Computed values

According to r²SCAN+rVV10//rev-vdW-DF2, the reaction CCHCHCHCHC* → 2 CHCHC* on Ru(10-15) (remark: the same calculation in rev-vdW-DF2 missed its lab check) has an activation energy from the adsorbed reactant of 0.71 eV.